First-principles data

Crystal  Space group  System  Theory  Result
γ-titanium monoaluminide  P4/mmm, #123  point defect Gd_{Ti}, 1 in every 16 substituted  WC  electronic density of states near the Fermi level (within about 0.4 eV) 0.896 states/eV per atom; spin polarization near the Fermi level -0.50 %; net spin magnetisation per cell 7.445 μB; largest atomic spin magnetic moment 7.112 μB
(100) YPdAuAg surface  I-4m2, #119  film thickness 8.3 Å  hybrid DFT (HSE06)  electronic density of states near the Fermi level (within about 0.2 eV) 0.473 states/eV per atom